Relaxed structures from a DFT study of these cases:
- Ge on Ga's site with added H near the interface of Al2O3 on GaN(0001)
- Ge on Ga's site near the interface of Al2O3 on GaN(0001)

They can include metastable forms and reference structures, such as a clean host or a free molecule. Learned potentials proposed many of the starting structures, and made any amorphous part.

A periodic cell (Al52Ga74GeH4N75O79, charge +3), relaxed in r2SCAN:
285
Lattice="11.4785 0 0 -0.4415 11.47 0 -0.3313 -0.3754 23.6772" pbc="T T T"
N 0.79 10.089 0.044
N 8.731 2.465 0.117
N 2.52 4.005 0.069
N 10.944 4.79 0.114
N 7.856 5.5 0.051
N 6.532 0.176 0.235
N 0.329 1.691 0.19
N 4.746 6.264 0.172
N 6.96 8.556 0.159
N 3.901 9.365 0.184
N 1.68 7.063 0.251
N 10.036 7.837 0.301
N 9.147 10.896 0.286
Ga 5.147 1.486 0.665
Ga 2.151 2.197 0.687
Ga 7.342 3.745 0.668
Ga 4.297 4.473 0.739
Ga 2.538 10.629 0.731
Ga 8.292 0.739 0.844
Ga 10.468 3.017 0.757
Ga 1.215 5.245 0.783
Ga 9.57 6.01 0.795
Ga 6.548 6.756 0.767
Ga 3.475 7.577 0.807
Ga 0.335 8.36 0.824
Ga 5.66 9.831 0.816
Ga 10.959 11.34 0.787
Ga 8.678 9.093 0.88
N 5.18 1.439 2.668
N 2.109 2.199 2.672
N 10.501 2.972 2.72
N 7.394 3.729 2.679
N 4.302 4.488 2.709
N 1.226 5.263 2.737
N 6.529 6.787 2.734
N 2.539 10.619 2.709
N 10.952 11.375 2.74
N 8.285 0.692 2.779
N 9.613 6.016 2.755
N 3.435 7.561 2.754
N 0.353 8.327 2.769
N 8.723 9.093 2.813
N 5.645 9.854 2.762
Ga 3.43 0.931 3.337
Ga 5.641 3.21 3.328
Ga 6.508 0.182 3.365
Ga 0.352 1.695 3.355
Ga 8.729 2.483 3.368
Ga 2.546 3.97 3.354
Ga 10.944 4.745 3.383
Ga 7.844 5.495 3.358
Ga 4.764 6.267 3.352
Ga 1.673 7.038 3.388
Ga 10.06 7.8 3.386
Ga 6.958 8.566 3.401
Ga 3.87 9.352 3.367
Ga 0.795 10.108 3.386
Ga 9.181 10.884 3.395
N 6.52 0.179 5.316
N 3.419 0.929 5.307
N 0.346 1.686 5.324
N 8.741 2.467 5.325
N 5.642 3.22 5.291
N 2.536 3.98 5.315
N 10.943 4.743 5.339
N 7.85 5.514 5.311
N 4.759 6.286 5.306
N 1.66 7.041 5.345
N 10.065 7.806 5.346
N 6.966 8.586 5.346
N 3.862 9.355 5.327
N 0.782 10.102 5.339
N 9.189 10.88 5.352
Ga 5.183 1.446 5.945
Ga 4.311 4.498 5.925
Ga 11.392 -0.088 5.975
Ga 8.286 0.683 5.963
Ga 2.1 2.203 5.975
Ga 10.505 2.962 5.983
Ga 7.403 3.738 5.953
Ga 1.221 5.258 5.989
Ga 9.61 6.021 5.968
Ga 6.527 6.794 5.951
Ga 3.431 7.562 5.95
Ga 0.343 8.323 5.968
Ga 8.74 9.09 5.975
Ga 5.632 9.87 5.957
Ga 2.537 10.625 5.955
N 8.306 0.66 7.913
N 5.169 1.433 7.889
N 2.095 2.197 7.934
N 10.526 2.935 7.942
N 7.419 3.732 7.899
N 4.315 4.504 7.864
N 9.62 6.022 7.916
N 6.545 6.808 7.89
N 3.428 7.566 7.895
N 8.765 9.085 7.923
N 5.622 9.88 7.902
N 2.477 10.604 7.941
N 1.214 5.267 7.956
N 0.364 8.366 7.959
N -0.471 11.326 7.97
Ga 5.638 3.225 8.507
Ga 4.777 6.288 8.495
Ga 6.974 8.609 8.525
Ga 6.518 0.196 8.562
Ga 3.424 0.943 8.597
Ga 8.741 2.445 8.554
Ga 2.575 3.98 8.551
Ga 10.908 4.739 8.595
Ga 7.849 5.522 8.567
Ga 1.695 7.043 8.593
Ga 10.049 7.783 8.605
Ga 3.874 9.34 8.552
Ge 0.792 10.078 8.616
Ga 9.182 10.863 8.596
Ga 0.36 1.677 8.653
N 5.635 3.25 10.424
N 4.785 6.317 10.409
N 6.987 8.668 10.446
N 6.492 0.248 10.497
N 3.401 0.923 10.532
N 8.746 2.444 10.482
N 2.604 3.974 10.5
N 7.818 5.533 10.519
N 10.07 7.753 10.541
N 3.853 9.371 10.473
N 0.8 10.024 10.506
N 9.222 10.88 10.527
N 0.349 1.632 10.626
N 10.878 4.742 10.555
N 1.7 7.031 10.556
Ga 1.226 5.213 11.019
Ga 7.394 3.72 11.058
Ga 4.38 4.554 11.082
Ga 6.51 6.867 11.09
Ga 3.494 7.585 11.103
Ga 8.764 9.108 11.117
Ga 5.632 9.925 11.081
Ga 8.276 0.67 11.192
Ga 5.151 1.521 11.176
Ga 2.128 2.216 11.218
Ga 10.475 2.931 11.167
Ga 2.557 10.615 11.212
Ga 9.534 6.016 11.301
Ga 0.331 8.216 11.27
Ga -0.522 11.286 11.315
H 8.322 0.564 12.722
O 1.11 5.033 12.837
O 6.588 7.402 12.837
O 4.783 1.935 12.937
O 7.321 3.352 12.865
O 4.795 4.783 12.906
O 3.893 7.516 12.887
O 9.08 8.956 12.925
O 5.317 10.022 12.878
O 1.838 2.453 13.035
O 10.4 3.009 13.082
O 9.039 6.13 13.136
O 0.234 7.844 13.146
O -0.224 10.683 13.062
O 2.543 10.815 13.066
Al 8.142 7.672 13.687
Al 5.609 3.304 13.752
Al 0.516 3.599 13.806
Al 5.297 8.412 13.823
Al 8.726 2.913 13.901
Al 4.053 6.072 13.917
Al 0.858 6.382 13.951
Al 4.142 10.934 13.958
Al 10.57 9.19 14.095
Al 1.135 11.114 14.318
Al 2.856 2.383 14.512
O 8.668 1.33 14.737
O 2.454 6.191 14.749
O -0.266 5.229 14.832
Al 9.358 5.741 14.926
O 6.966 8.641 14.853
O 5.56 0.489 15.006
O 4.13 3.589 14.977
O 4.25 9.448 14.974
O 5.09 6.877 15.065
O 9.652 7.633 15.096
O 3.086 0.705 15.166
O 0.437 0.764 15.192
O 6.674 2.986 15.214
O 8.982 4.031 15.186
O 0.701 9.585 15.217
O 9.446 10.259 15.209
O 1.384 3.128 15.346
Al 10.158 0.515 15.383
Al 7.046 1.184 15.595
O 7.542 5.966 15.647
Al 7.964 9.66 15.943
Al 6.507 7.337 16.135
Al 7.46 4.241 16.28
Al 4.527 0.849 16.5
Al 2.456 6.519 16.49
Al 0.638 2.01 16.643
Al -0.121 5.127 16.643
O 7.271 11.115 16.567
Al 4.328 3.969 16.709
Al 4.088 9.186 16.666
O 10.332 1.516 16.823
O 0.751 6.618 16.814
O 2.627 8.23 16.846
Al 0.966 9.017 16.876
O 9.751 5.84 16.962
Al 9.607 7.622 17.031
O 7.965 8.29 17.083
O 6.159 1.463 17.207
O 3.805 2.367 17.252
O 5.907 4.541 17.34
O 3.2 5.211 17.408
O 5.336 8.075 17.356
O 10.745 8.917 17.432
O 0.078 3.624 17.514
O 3.99 10.775 17.47
O 8.494 3.842 17.771
Al 9.517 2.463 18.035
Al 7.136 0.376 18.085
O 1.528 1.415 18.127
O 1.541 9.836 18.459
Al 9.053 5.373 18.7
O 8.484 1.191 18.772
Al 3.258 2.308 18.931
O 9.682 7.22 19.008
Al 5.067 7.686 19.064
Al 10.273 9.335 19.106
Al 1.535 -0.03 19.188
Al 5.877 4.643 19.162
O 5.906 10.803 19.262
O -0.631 11.047 19.293
Al 0.306 3.485 19.38
O 2.137 3.679 19.389
Al 2.913 5.331 19.369
O 4.636 6.017 19.418
O 1.645 6.647 19.438
O 3.742 8.82 19.45
O 8.686 10.136 19.393
Al 4.095 10.661 19.367
O 10.553 2.219 19.484
O 10.684 4.964 19.487
O 3.387 0.604 19.608
O 4.801 3.271 19.65
Al 1.932 8.451 19.646
Al 9.864 0.52 19.688
O 7.512 5.213 19.7
Al -0.216 6.682 19.832
O 6.492 8.099 19.947
Al 7.109 9.693 19.872
O 0.095 8.519 20.088
O 1.573 -0.285 21.138
O 0.519 3.613 21.319
O 3.026 5.156 21.308
O 3.978 10.63 21.338
O 9.325 0.648 21.425
O 6.708 2.07 21.367
Al 5.218 2.943 21.504
O 5.791 4.764 21.548
O 2.026 8.64 21.477
O 3.41 2.289 21.568
O 8.938 3.861 21.584
Al 7.584 5.134 21.619
O 10.781 6.333 21.577
O 7.229 9.763 21.649
Al 3.159 0.461 21.655
O 8.01 6.917 21.738
Al 2.226 3.644 21.829
O 4.827 7.641 21.759
O 10.021 9.269 21.769
Al 0.465 9.59 21.753
Al 8.334 2.138 21.891
Al 10.592 4.526 21.883
Al 6.623 8.071 21.877
Al 4.47 5.898 21.971
Al 3.657 9.003 21.988
Al 9.616 7.534 22.142
Al 8.756 10.486 22.131
H -0.025 1.296 22.845
H 6.231 -0.226 22.889
H 1.346 6.718 22.907
N 3.085 0.512 23.655
N 5.256 2.864 23.664

A periodic cell (Al52Ga74GeH4N75O79, charge +1), relaxed in HSE06:
285
Lattice="11.4785 0 0 -0.4415 11.47 0 -0.3313 -0.3754 23.6772" pbc="T T T"
N 7.859 5.5 0.048
N 0.793 10.09 0.045
N 8.74 2.459 0.121
N 2.523 4.007 0.081
N 10.953 4.788 0.131
N 6.537 0.175 0.243
N 0.335 1.691 0.202
N 4.745 6.269 0.176
N 6.96 8.557 0.159
N 3.902 9.367 0.19
N 1.681 7.065 0.262
N 10.042 7.834 0.297
N 9.154 10.892 0.286
Ga 5.158 1.487 0.673
Ga 2.158 2.198 0.702
Ga 7.352 3.741 0.673
Ga 4.309 4.471 0.75
Ga 2.545 10.63 0.74
Ga 10.474 3.012 0.773
Ga 1.224 5.244 0.801
Ga 9.573 6.006 0.802
Ga 6.554 6.753 0.771
Ga 3.479 7.577 0.82
Ga 0.339 8.358 0.833
Ga 5.665 9.83 0.827
Ga 10.964 11.34 0.797
Ga 8.299 0.733 0.852
Ga 8.683 9.087 0.883
N 5.183 1.445 2.671
N 2.111 2.205 2.681
N 10.501 2.975 2.729
N 7.395 3.732 2.68
N 4.304 4.493 2.718
N 1.226 5.266 2.749
N 6.529 6.79 2.736
N 2.54 10.626 2.713
N 10.951 11.378 2.746
N 8.288 0.694 2.784
N 9.611 6.018 2.758
N 3.435 7.567 2.763
N 0.351 8.332 2.775
N 8.722 9.094 2.813
N 5.645 9.857 2.769
Ga 3.431 0.94 3.34
Ga 5.639 3.219 3.329
Ga 6.506 0.189 3.364
Ga 0.352 1.701 3.356
Ga 8.724 2.488 3.368
Ga 2.548 3.98 3.358
Ga 10.94 4.752 3.385
Ga 7.838 5.501 3.357
Ga 4.762 6.275 3.354
Ga 1.671 7.046 3.39
Ga 10.055 7.805 3.386
Ga 6.954 8.57 3.401
Ga 3.868 9.36 3.369
Ga 0.794 10.115 3.386
Ga 9.177 10.887 3.395
N 6.518 0.183 5.32
N 3.421 0.934 5.314
N 0.346 1.689 5.327
N 8.739 2.471 5.33
N 5.641 3.225 5.297
N 2.537 3.985 5.324
N 10.941 4.748 5.345
N 7.848 5.518 5.315
N 4.757 6.292 5.314
N 10.063 7.809 5.349
N 6.963 8.589 5.35
N 3.861 9.36 5.333
N 0.783 10.106 5.343
N 1.659 7.046 5.351
N 9.187 10.882 5.356
Ga 5.188 1.449 5.943
Ga 7.404 3.739 5.948
Ga 4.314 4.5 5.922
Ga 6.529 6.795 5.947
Ga 3.433 7.564 5.947
Ga 11.392 -0.087 5.967
Ga 8.287 0.685 5.957
Ga 2.103 2.206 5.97
Ga 10.505 2.963 5.975
Ga 1.221 5.26 5.983
Ga 9.608 6.021 5.961
Ga 0.343 8.325 5.961
Ga 8.739 9.09 5.968
Ga 5.634 9.872 5.952
Ga 2.539 10.629 5.95
N 8.303 0.666 7.915
N 5.167 1.441 7.894
N 2.093 2.204 7.936
N 10.523 2.94 7.941
N 7.414 3.739 7.901
N 4.311 4.511 7.869
N 9.616 6.027 7.917
N 6.54 6.815 7.894
N 3.424 7.574 7.9
N 8.76 9.091 7.923
N 5.617 9.887 7.904
N 2.47 10.611 7.945
N 1.21 5.274 7.96
N 0.36 8.377 7.961
N -0.472 11.33 7.972
Ga 8.736 2.454 8.542
Ga 5.632 3.235 8.502
Ga 2.571 3.989 8.542
Ga 4.772 6.295 8.489
Ga 6.966 8.616 8.515
Ga 3.87 9.348 8.544
Ga 6.513 0.203 8.556
Ga 3.421 0.953 8.589
Ga 0.357 1.684 8.641
Ga 10.903 4.745 8.583
Ga 7.842 5.529 8.557
Ga 1.691 7.051 8.584
Ga 10.043 7.789 8.592
Ge 0.789 10.085 8.606
Ga 9.177 10.868 8.585
N 5.628 3.258 10.426
N 4.78 6.323 10.41
N 6.984 8.674 10.444
N 6.486 0.253 10.499
N 3.396 0.932 10.532
N 8.741 2.458 10.475
N 2.598 3.982 10.5
N 7.812 5.538 10.517
N 10.066 7.759 10.536
N 3.848 9.378 10.474
N 0.8 10.029 10.498
N 9.217 10.886 10.521
N 0.344 1.638 10.625
N 10.874 4.748 10.553
N 1.696 7.036 10.556
Ga 7.389 3.723 11.049
Ga 1.221 5.217 11.01
Ga 4.377 4.559 11.075
Ga 6.51 6.875 11.073
Ga 3.494 7.588 11.09
Ga 8.763 9.111 11.1
Ga 5.631 9.929 11.07
Ga 8.276 0.68 11.172
Ga 5.151 1.528 11.167
Ga 2.124 2.224 11.207
Ga 10.469 2.936 11.152
Ga 2.557 10.624 11.2
Ga 9.529 6.02 11.281
Ga 0.328 8.218 11.255
Ga -0.525 11.286 11.293
H 8.328 0.617 12.709
O 1.097 5.031 12.835
O 6.586 7.405 12.829
O 4.785 1.936 12.935
O 7.311 3.363 12.865
O 4.766 4.778 12.919
O 3.887 7.517 12.883
O 9.08 8.958 12.917
O 5.312 10.014 12.876
O 1.838 2.46 13.035
O -0.221 10.678 13.049
O 10.394 3.009 13.079
O 9.035 6.139 13.133
O 0.234 7.845 13.146
O 2.545 10.823 13.068
Al 5.599 3.301 13.749
Al 8.141 7.676 13.669
Al 0.511 3.592 13.795
Al 5.295 8.404 13.811
Al 8.716 2.91 13.89
Al 4.042 6.083 13.913
Al 0.845 6.376 13.945
Al 4.145 10.918 13.953
Al 10.569 9.191 14.075
Al 1.129 11.12 14.301
Al 2.849 2.384 14.515
O 8.661 1.334 14.742
O -0.28 5.229 14.829
O 2.441 6.198 14.751
O 6.97 8.635 14.846
Al 9.344 5.745 14.92
O 5.545 0.481 15.009
O 4.128 3.571 14.996
O 4.25 9.438 14.975
O 5.089 6.881 15.053
O 9.649 7.634 15.096
O 3.066 0.716 15.181
O 0.422 0.769 15.163
O 6.668 2.981 15.216
O 8.972 4.032 15.176
O 0.698 9.605 15.219
O 9.448 10.256 15.197
O 1.367 3.126 15.346
Al 10.148 0.51 15.369
Al 7.035 1.177 15.588
O 7.529 5.956 15.655
Al 7.972 9.648 15.931
Al 6.505 7.336 16.123
Al 7.463 4.232 16.286
Al 4.52 0.841 16.502
Al 2.434 6.498 16.5
O 7.273 11.103 16.55
Al 0.633 1.983 16.634
Al -0.15 5.089 16.637
Al 4.341 3.953 16.725
Al 4.075 9.167 16.665
O 10.337 1.472 16.824
O 2.598 8.221 16.834
O 9.734 5.833 16.949
O 0.748 6.541 16.857
Al 0.968 9.064 16.88
Al 9.613 7.614 17.03
O 7.969 8.285 17.072
O 6.162 1.439 17.201
O 3.817 2.356 17.28
O 5.919 4.518 17.363
O 3.222 5.21 17.404
O 5.33 8.061 17.351
O 10.756 8.909 17.434
O 0.023 3.578 17.503
O 3.985 10.76 17.464
O 8.51 3.829 17.766
Al 9.557 2.463 18.024
Al 7.155 0.363 18.073
O 1.512 1.394 18.113
O 1.542 9.844 18.464
O 8.503 1.185 18.749
Al 9.059 5.361 18.698
Al 3.295 2.32 18.969
O 9.69 7.213 18.992
Al 5.067 7.686 19.067
Al 10.277 9.325 19.114
Al 1.535 -0.025 19.198
Al 5.887 4.641 19.192
O 5.911 10.799 19.251
O -0.631 11.035 19.31
Al 0.311 3.48 19.381
O 2.137 3.678 19.359
O 10.707 4.966 19.443
Al 2.926 5.324 19.377
O 4.644 6.016 19.412
O 1.664 6.646 19.45
O 3.739 8.819 19.427
O 8.686 10.125 19.377
Al 4.093 10.656 19.364
O 10.563 2.21 19.493
O 3.389 0.602 19.601
Al 1.934 8.449 19.65
Al 9.864 0.514 19.687
O 4.804 3.278 19.67
O 7.53 5.202 19.706
Al -0.207 6.671 19.818
O 6.487 8.106 19.947
Al 7.113 9.694 19.877
O 0.102 8.504 20.08
O 1.58 -0.285 21.137
O 0.533 3.634 21.312
O 3.044 5.141 21.304
O 3.973 10.624 21.327
O 9.319 0.638 21.418
O 6.73 2.103 21.357
O 5.8 4.778 21.539
O 2.031 8.649 21.471
O 3.404 2.286 21.555
Al 5.235 2.949 21.555
O 8.96 3.862 21.592
Al 7.597 5.132 21.649
O 10.771 6.319 21.558
O 7.241 9.759 21.646
Al 3.16 0.457 21.674
O 8.014 6.922 21.733
O 4.824 7.644 21.751
O 10.029 9.265 21.755
Al 0.473 9.594 21.768
Al 8.342 2.14 21.909
Al 2.234 3.646 21.861
Al 10.604 4.522 21.922
Al 6.626 8.072 21.893
Al 4.474 5.899 21.989
Al 3.656 9.005 22.007
Al 9.622 7.528 22.146
Al 8.765 10.481 22.141
H 6.243 -0.232 22.901
H -0.019 1.296 22.86
H 1.348 6.717 22.921
N 3.09 0.515 23.657
N 5.257 2.868 23.661

A periodic cell (Al52Ga74GeH4N75O79, charge -1), relaxed in HSE06:
285
Lattice="11.4785 0 0 -0.4415 11.47 0 -0.3313 -0.3754 23.6772" pbc="T T T"
N 7.863 5.501 0.023
N 0.794 10.091 0.021
N 8.741 2.46 0.098
N 2.526 4.008 0.064
N 10.956 4.79 0.114
N 6.963 8.558 0.139
N 6.54 0.176 0.219
N 0.337 1.692 0.177
N 4.749 6.269 0.154
N 1.685 7.065 0.24
N 3.907 9.368 0.175
N 10.046 7.837 0.275
N 9.157 10.892 0.268
Ga 5.16 1.488 0.663
Ga 2.159 2.197 0.693
Ga 7.355 3.742 0.664
Ga 4.312 4.473 0.74
Ga 2.546 10.632 0.731
Ga 8.3 0.735 0.841
Ga 10.476 3.012 0.761
Ga 1.227 5.247 0.793
Ga 9.577 6.008 0.792
Ga 6.556 6.754 0.762
Ga 3.482 7.577 0.81
Ga 0.343 8.36 0.822
Ga 5.67 9.833 0.819
Ga 10.967 11.343 0.786
Ga 8.685 9.087 0.874
N 5.185 1.448 2.65
N 2.113 2.206 2.661
N 10.501 2.977 2.709
N 7.394 3.735 2.66
N 4.308 4.495 2.698
N 1.228 5.269 2.732
N 9.611 6.021 2.74
N 6.531 6.792 2.719
N 3.438 7.568 2.745
N 2.542 10.628 2.695
N 10.953 11.38 2.728
N 8.288 0.696 2.766
N 0.353 8.335 2.756
N 8.722 9.095 2.796
N 5.649 9.86 2.753
Ga 3.434 0.942 3.333
Ga 0.354 1.704 3.349
Ga 5.64 3.221 3.325
Ga 6.507 0.191 3.36
Ga 8.725 2.49 3.361
Ga 2.55 3.981 3.351
Ga 10.941 4.753 3.378
Ga 7.84 5.502 3.353
Ga 4.764 6.276 3.35
Ga 1.674 7.048 3.384
Ga 10.057 7.806 3.382
Ga 6.955 8.571 3.398
Ga 3.87 9.361 3.363
Ga 0.796 10.118 3.381
Ga 9.178 10.889 3.389
N 6.52 0.184 5.311
N 3.424 0.935 5.301
N 0.348 1.693 5.314
N 8.738 2.472 5.318
N 5.643 3.225 5.288
N 2.541 3.987 5.311
N 10.942 4.749 5.332
N 7.849 5.519 5.307
N 4.759 6.291 5.305
N 1.662 7.048 5.338
N 10.064 7.811 5.339
N 6.965 8.589 5.342
N 3.864 9.359 5.322
N 0.784 10.109 5.332
N 9.186 10.883 5.343
Ga 5.188 1.45 5.943
Ga 7.405 3.74 5.948
Ga 4.315 4.5 5.923
Ga 6.529 6.796 5.947
Ga 3.434 7.565 5.946
Ga 2.541 10.63 5.949
Ga 11.391 -0.083 5.965
Ga 8.288 0.687 5.957
Ga 2.105 2.207 5.966
Ga 10.505 2.964 5.972
Ga 1.223 5.261 5.979
Ga 9.611 6.022 5.961
Ga 0.345 8.327 5.961
Ga 8.741 9.093 5.968
Ga 5.635 9.874 5.953
N 8.298 0.67 7.916
N 5.167 1.445 7.897
N 2.094 2.205 7.933
N 10.517 2.945 7.938
N 7.411 3.743 7.903
N 4.311 4.513 7.872
N 9.614 6.03 7.917
N 6.538 6.817 7.895
N 3.424 7.576 7.9
N 8.759 9.094 7.924
N 5.618 9.89 7.907
N 2.475 10.613 7.943
N 1.21 5.275 7.955
N 0.359 8.377 7.96
N -0.479 11.337 7.968
Ga 8.735 2.457 8.541
Ga 5.631 3.236 8.507
Ga 2.567 3.989 8.543
Ga 4.769 6.298 8.49
Ga 6.967 8.618 8.515
Ga 3.869 9.35 8.545
Ga 6.511 0.207 8.56
Ga 3.419 0.952 8.59
Ga 0.355 1.689 8.638
Ga 10.905 4.747 8.582
Ga 7.842 5.532 8.558
Ga 1.688 7.051 8.584
Ga 10.046 7.791 8.594
Ge 0.787 10.09 8.608
Ga 9.177 10.874 8.584
N 5.629 3.258 10.438
N 4.779 6.324 10.417
N 6.483 0.255 10.512
N 3.399 0.93 10.543
N 8.738 2.458 10.481
N 2.601 3.978 10.509
N 7.812 5.538 10.525
N 10.066 7.758 10.546
N 6.985 8.674 10.45
N 3.85 9.378 10.483
N 0.8 10.028 10.514
N 9.215 10.887 10.528
N 0.342 1.637 10.633
N 10.871 4.747 10.562
N 1.696 7.032 10.568
Ga 1.22 5.212 11.008
Ga 10.469 2.935 11.148
Ga 7.39 3.724 11.052
Ga 4.375 4.562 11.077
Ga 6.51 6.876 11.068
Ga 3.489 7.587 11.094
Ga 8.768 9.112 11.096
Ga 5.631 9.929 11.066
Ga 8.277 0.68 11.171
Ga 5.145 1.531 11.177
Ga 2.12 2.22 11.203
Ga 2.553 10.623 11.206
Ga 9.53 6.018 11.281
Ga 0.331 8.22 11.261
Ga -0.523 11.287 11.294
H 8.317 0.631 12.712
O 1.097 5.021 12.845
O 6.577 7.399 12.834
O 7.309 3.367 12.879
O 4.769 4.784 12.93
O 3.882 7.515 12.896
O 9.072 8.962 12.927
O 5.324 10.002 12.883
O 4.774 1.95 12.956
O 1.838 2.451 13.044
O 10.392 3.001 13.094
O -0.227 10.676 13.067
O 2.552 10.834 13.09
O 9.018 6.14 13.15
O 0.222 7.846 13.176
Al 8.133 7.676 13.661
Al 5.6 3.314 13.75
Al 0.515 3.575 13.789
Al 5.292 8.39 13.807
Al 8.721 2.91 13.887
Al 4.03 6.078 13.921
Al 0.835 6.368 13.943
Al 4.158 10.898 13.946
Al 10.569 9.191 14.068
Al 1.127 11.131 14.297
Al 2.858 2.393 14.512
O 8.651 1.338 14.753
O -0.294 5.236 14.836
O 2.428 6.197 14.764
Al 9.333 5.746 14.921
O 6.967 8.626 14.854
O 5.533 0.473 15.012
O 4.122 3.588 15.009
O 4.249 9.425 14.979
O 5.082 6.871 15.064
O 9.644 7.633 15.112
O 3.049 0.74 15.217
O 0.413 0.782 15.151
O 6.651 2.981 15.232
O 8.964 4.028 15.183
O 0.708 9.63 15.235
O 9.446 10.252 15.206
Al 10.142 0.507 15.358
O 1.365 3.135 15.355
Al 7.022 1.178 15.587
O 7.521 5.948 15.675
Al 7.97 9.641 15.933
Al 6.5 7.33 16.125
Al 7.459 4.225 16.295
Al 4.501 0.84 16.501
Al 2.419 6.487 16.511
O 7.262 11.095 16.545
Al 0.631 1.968 16.621
Al -0.168 5.066 16.634
Al 4.347 3.954 16.735
Al 4.066 9.156 16.665
O 10.335 1.44 16.828
O 2.581 8.214 16.843
O 0.748 6.488 16.909
Al 0.972 9.098 16.887
O 9.725 5.83 16.959
Al 9.614 7.614 17.025
O 7.969 8.284 17.082
O 6.152 1.431 17.203
O 3.82 2.361 17.296
O 5.922 4.514 17.38
O 3.234 5.214 17.413
O 5.326 8.058 17.351
O 10.766 8.902 17.437
O -0.019 3.549 17.498
O 3.978 10.753 17.458
O 8.512 3.82 17.771
Al 9.578 2.464 18.013
Al 7.157 0.362 18.067
O 1.497 1.385 18.104
O 1.551 9.856 18.466
O 8.505 1.189 18.737
Al 9.062 5.359 18.694
Al 3.316 2.329 18.989
O 9.696 7.223 18.996
Al 5.068 7.685 19.066
Al 10.271 9.308 19.12
Al 1.53 -0.019 19.197
Al 5.894 4.646 19.209
O 5.91 10.798 19.242
O 2.134 3.678 19.338
O 8.68 10.126 19.347
O -0.633 11.022 19.31
Al 0.312 3.472 19.377
O 10.715 4.965 19.427
Al 2.93 5.322 19.37
O 4.647 6.018 19.413
O 3.742 8.819 19.412
Al 4.091 10.657 19.354
O 10.566 2.2 19.495
O 1.678 6.647 19.456
O 3.392 0.604 19.588
Al 1.941 8.451 19.643
Al 9.861 0.507 19.671
O 4.808 3.282 19.673
O 7.54 5.21 19.699
Al -0.195 6.668 19.804
O 6.495 8.104 19.933
Al 7.113 9.692 19.862
O 0.115 8.5 20.07
O 1.582 -0.28 21.122
O 6.736 2.107 21.329
O 0.537 3.636 21.296
O 3.051 5.134 21.289
O 3.976 10.625 21.308
O 9.313 0.633 21.398
O 3.397 2.286 21.526
O 5.808 4.783 21.512
O 10.777 6.318 21.54
O 2.039 8.658 21.458
Al 5.242 2.949 21.56
O 8.967 3.862 21.571
O 7.243 9.761 21.627
Al 3.161 0.457 21.668
Al 7.606 5.135 21.65
O 8.02 6.927 21.713
O 4.826 7.647 21.727
O 10.026 9.266 21.719
Al 0.477 9.597 21.758
Al 8.346 2.141 21.894
Al 2.235 3.646 21.858
Al 10.609 4.523 21.915
Al 6.631 8.073 21.885
Al 4.479 5.9 21.974
Al 3.663 9.009 22.002
Al 9.628 7.529 22.13
Al 8.765 10.481 22.13
H -0.016 1.296 22.835
H 6.244 -0.232 22.878
H 1.351 6.716 22.899
N 3.094 0.515 23.634
N 5.258 2.871 23.63
